Simulation summary

amorphous phase of InGaZnO$_{4}$ (270 K/ps quench), O atom (bonded to 2 Ga and 2 Zn; 3.54 Å from the defect) at an O vacancy holding one H (charge -1; as H on metal; the missing O was bonded to 1 In, 1 Ga and 1 Zn; nearest metals Zn at 1.6 Å, In at 2.0 Å, Ga at 2.5 Å, Zn at 3.1 Å and Zn at 3.5 Å) by r2SCAN meta-GGA (remark: not checked against measurements; a learned potential made the glass; it may ionize in a larger cell; metals trap two of the electrons, and in HSE06 such forms are almost never as stable as charge +1; includes a lasting rearrangement of the glass; without the cell's charged background, about 0.2 eV higher per unit of positive charge; with the core hole its sign may differ) => initial-state O 1s binding-energy shift (relative to its element's mean in the defect-free film) 0.35 eV, initial-state O 1s binding-energy shift (relative to the same atom without the defect) -0.04 eV